First-principles data

With r²SCAN, we obtain for a neutral Se vacancy (site 2 of 2) in Pb8SSe6Te (space group Cmmm) (32-atom cell) an average displacement of first-nearest-neighbor atoms away from the defect site of -0.073 Å and a largest displacement of a host atom of 0.248 Å.